Simulation summary

Calculations on NaLiWS4 in Cmcm with r2SCAN+rVV10 shifted to the HSE06 gap yield a refractive index along the a axis at 589 nm of 2.49, a nb(589 nm) of 2.56 and a nc(589 nm) of 2.53.
With r2SCAN+rVV10 shifted to the HSE06 gap, we obtain for CsLiUSe3 in Cmcm a refractive index along the a axis at 589 nm of 2.40, a nb(589 nm) of 2.15 and a nc(589 nm) of 2.44.
Calculations on Cm2SeCl4 in C2/c with r2SCAN+rVV10 shifted to the HSE06 gap yield a nb(589 nm) of 2.12, an index of refraction at 11° to the a-axis for a wavelength of 589 nm of 2.15 and a refractive index at 589 nm at 18° to the c axis of 2.21.
Calculations on lithium hexachlorozirconate (Li₂ZrCl₆) in P3̄1c with r2SCAN+rVV10 shifted to the HSE06 gap yield an ordinary index no at 589 nm (E ⊥ c) of 1.90 and a nc(589 nm) of 1.87.
Calculations on RbZnInAs₂ in C2/m with r2SCAN+rVV10 shifted to the HSE06 gap yield a nc(589 nm) of 3.18, a nb(589 nm) of 3.40 and a RI (589 nm, ⊥ bc plane) of 3.87.
With r2SCAN+rVV10 shifted to the HSE06 gap, we obtain for SrLaAgSe₂S in Cmcm a refractive index along the a axis at 589 nm of 2.76, a nb(589 nm) of 2.74 and a nc(589 nm) of 2.70.
Calculations on Ag₂HgGeTe₃S in Cm with r2SCAN+rVV10 shifted to the HSE06 gap yield an index of refraction at 3° to the a-axis for a wavelength of 589 nm of 3.12, a refractive index at 589 nm approximately along c* of 3.71 and a nb(589 nm) of 3.67.
Calculations on CsCmO2 in P63/mmc with r2SCAN shifted to the HSE06 gap yield an ordinary index no at 589 nm (E ⊥ c) of 2.09 and a nc(589 nm) of 2.01.
Calculations on CsCuInBr₆ in P1 with r2SCAN+rVV10 shifted to the HSE06 gap yield a refractive index at 589 nm at 29° to the c axis of 1.75, an index of refraction at 34° to the a-axis for a wavelength of 589 nm of 2.25 and a 589 nm refractive index along an indicatrix axis inclined at 29° to b of 2.41.
Calculations on PdAlPaO6 in P312 with r2SCAN shifted to the HSE06 gap yield an ordinary index no at 589 nm (E ⊥ c) of 2.48 and a nc(589 nm) of 2.42.
With r2SCAN+rVV10 shifted to the HSE06 gap, we obtain for Sn4Se3S in Pm an index of refraction at 7° to the a-axis for a wavelength of 589 nm of 4.73, a refractive index at 589 nm approximately along c* of 5.50 and a nb(589 nm) of 5.50.
With r2SCAN+rVV10 shifted to the HSE06 gap, we obtain for HgZn2Se3 in Cc a refractive index at 589 nm at 18° to the c axis of 2.89, a nb(589 nm) of 2.93 and an index of refraction at 37° to the a-axis for a wavelength of 589 nm of 2.95.
Calculations on ordered Rb₀.₅K₁.₅TeO₃ in P321 with r2SCAN shifted to the HSE06 gap yield an ordinary index no at 589 nm (E ⊥ c) of 1.77 and a nc(589 nm) of 1.67.
With r2SCAN+U shifted to the HSE06 gap, we obtain for KCe2NbO6 in C2/m a nb(589 nm) of 2.02, a nc(589 nm) of 2.02 and a RI (589 nm, ⊥ bc plane) of 2.05.
Calculations on Ba₂SrCu₂HgO₆ in P4/mmm with r2SCAN shifted to the HSE06 gap yield an ordinary index no at 589 nm (E ⊥ c) of 2.87 and a nc(589 nm) of 2.21.
Calculations on Rb₃SmY₂S₆ in C2/m with r2SCAN+rVV10 shifted to the HSE06 gap yield a n(589 nm, E ⊥ ab) of 2.17, a refractive index along the a axis at 589 nm of 2.27 and a nb(589 nm) of 2.28.
Calculations on BaSrReN₃ in P6₃/mmc with r2SCAN shifted to the HSE06 gap yield an ordinary index no at 589 nm (E ⊥ c) of 2.33 and a nc(589 nm) of 2.25.
With r2SCAN+rVV10 shifted to the HSE06 gap, we obtain for Tl₂Pb₃Br₈ in C2/m a nb(589 nm) of 2.18, a refractive index at 589 nm at 29° to the c axis of 2.19 and an index of refraction at 47° to the a-axis for a wavelength of 589 nm of 2.24.
With r2SCAN+rVV10 shifted to the HSE06 gap, we obtain for CsLi2Br3 in Immm a refractive index along the a axis at 589 nm of 1.76, a nb(589 nm) of 1.77 and a nc(589 nm) of 1.75.
Calculations on DyCuW2O8 in P-1 with r2SCAN shifted to the HSE06 gap yield a refractive index at 589 nm at 8° to the c axis of 2.14, a refractive index at 589 nm nearly normal to the bc plane of 2.42 and a 589 nm refractive index along an indicatrix axis inclined at 28° to b of 2.57.
With r2SCAN shifted to the HSE06 gap, we obtain for NpO₂Cl₂ in Pnma a refractive index along the a axis at 589 nm of 1.99, a nb(589 nm) of 2.41 and a nc(589 nm) of 1.98.
Calculations on ordered Ba₀.₅Ca₀.₅S in P4/nmm with r2SCAN+rVV10 shifted to the HSE06 gap yield an ordinary index no at 589 nm (E ⊥ c) of 2.21 and a nc(589 nm) of 2.23.
With r2SCAN+rVV10 shifted to the HSE06 gap, we obtain for LiAcNI in R3m an ordinary index no at 589 nm (E ⊥ c) of 2.50 and a nc(589 nm) of 2.24.
Calculations on Na4HoSc3Se8 in R-3m with r2SCAN shifted to the HSE06 gap yield an ordinary index no at 589 nm (E ⊥ c) of 2.76 and a nc(589 nm) of 2.48.
Calculations on TlMo₂O₂Cl₇ in P1̄ with r2SCAN+U+rVV10 shifted to the HSE06 gap yield an index of refraction at 14° to the a-axis for a wavelength of 589 nm of 2.17, a 589 nm refractive index along an indicatrix axis inclined at 18° to b of 2.20 and a refractive index at 589 nm at 33° to the c axis of 2.21.
Calculations on mullite-type Bi₂Ga₂Al₂O₉ with r2SCAN shifted to the HSE06 gap yield a refractive index along the a axis at 589 nm of 2.03, a nb(589 nm) of 2.04 and a nc(589 nm) of 2.01.
Calculations on Ba₂OBr₂ in Ibam with r2SCAN+rVV10 shifted to the HSE06 gap yield a refractive index along the a axis at 589 nm of 1.83, a nb(589 nm) of 1.86 and a nc(589 nm) of 1.85.
Calculations on Rb₂TlAsF₆ in R3 with r2SCAN shifted to the HSE06 gap + spin-orbit coupling yield an ordinary index no at 589 nm (E ⊥ c) of 1.67 and a nc(589 nm) of 1.63.
With r2SCAN+rVV10 shifted to the HSE06 gap, we obtain for ordered CuI₀.₅Br₁.₅ in Pm a 589 nm refractive index along an indicatrix axis inclined at 6° to b of 3.32, an index of refraction at 6° to the a-axis for a wavelength of 589 nm of 1.91 and a n(589 nm, E ⊥ ab) of 2.01.
With r2SCAN+rVV10 shifted to the HSE06 gap, we obtain for Cs3La2PuSe6 in C2/m a refractive index at 589 nm approximately along c* of 2.12, a nb(589 nm) of 2.24 and an index of refraction at 3° to the a-axis for a wavelength of 589 nm of 2.24.
Calculations on BaSr₂MgBr₈ in P2/m with r2SCAN+rVV10 shifted to the HSE06 gap yield an index of refraction at 33° to the a-axis for a wavelength of 589 nm of 1.77, a refractive index at 589 nm at 32° to the c axis of 1.78 and a nb(589 nm) of 1.80.
Calculations on Sr₂GeF₈ in C2/m with r2SCAN shifted to the HSE06 gap yield a nb(589 nm) of 1.43, a nc(589 nm) of 1.44 and a RI (589 nm, ⊥ bc plane) of 1.45.